{"formula": "strontium ruthenium tin oxide Sr2RuSnO6", "sg": "P4/mcc", "xc": "LAK", "D(E) averaged from about 0.4 eV below to about 0.4 eV above EF [states/eV per atom]": 0.169, "spin polarization ratio near the Fermi energy [%]": -94.83, "largest single-site spin moment (m_max) [μB]": 1.438}
{"formula": "LaSb2FeO6", "sg": "R3", "xc": "LDA (VWN)", "largest single-site spin moment (m_max) [μB]": 3.833}